Formula, Symmetry, Case, Method, Remark, Result
Cu4LaSb3O4S2Se2, I4mm, -, vdW-DF-cx, doubtful: the gap is so narrow that the bands may be inverted, hole mass (harmonic mean over directions) 0.665 m_e
Mo3S2SeTe3, "Cm, monoclinic", -, r²SCAN+rVV10, -, hole mass (harmonic mean over directions) 1.149 m_e
AgAuO3, Cc, -, GGA-PBEsol, -, hole mass (harmonic mean over directions) 2.620 m_e; energy of mixing from Ag2O3 and Au2O3 in the Fdd2 structure -16.36 meV/atom
K2MgSnTe4, "I-42m, tetragonal", -, r²SCAN, -, hole mass (harmonic mean over directions) 0.650 m_e; shear modulus (Hill average) 11.58 GPa; Young's modulus (Hill average) 28.80 GPa; elastic constant C11 30.90 GPa; elastic constant C12 11.99 GPa; elastic constant C13 8.21 GPa
cesium hexafluorobromate(V), "R-3, rhombohedral", -, GGA-PBEsol, doubtful, hole mass (harmonic mean over directions) 3.861 m_e
CaSb2O4, "C2/m, monoclinic", "two-dimensional structure, layer number N = 1", r²SCAN+rVV10, -, hole mass (harmonic mean over directions) 0.920 m_e
CaPdO3, "Cmcm, orthorhombic", -, DFT-LDA, -, hole mass (harmonic mean over directions) 2.027 m_e
Cd2ZnHg5S2Te6, Cm, -, SOGGA11, -, hole mass (harmonic mean over directions) 0.182 m_e
CaS2C2O6F6, "R-3, rhombohedral", "two-dimensional structure, layer number N = 1", rVV10, doubtful, hole mass (harmonic mean over directions) 3.562 m_e
ScSbSe2Te, "Cm, monoclinic", "two-dimensional structure, N = 2 layers", rVV10, doubtful: the gap is so narrow that the bands may be inverted, hole mass (harmonic mean over directions) 0.911 m_e
MgGaAlSe2Te2, C2, -, DFT-LDA, -, hole mass (harmonic mean over directions) 0.305 m_e
ordered KAuSe0.25S1.75, "Imm2, orthorhombic", -, v2-sregTM, -, hole mass (harmonic mean over directions) 2.244 m_e
Na3BaSr2AsSb2, "Amm2, orthorhombic", -, GGA-PBEsol, -, hole mass (harmonic mean over directions) 0.228 m_e; energy of mixing from Na3Ba3AsSb2 and Na3Sr3AsSb2 in the P-62m structure 1.378 meV/atom
Ca6S5, "C2/m, monoclinic", -, HISS, doubtful, hole mass (harmonic mean over directions) 1.964 m_e
Al2BP2As, "P3m1, trigonal", -, DFT-LDA, -, hole mass (harmonic mean over directions) 0.275 m_e
LaYGa2O6, "R32, rhombohedral", -, r²SCAN, -, hole mass (harmonic mean over directions) 1.656 m_e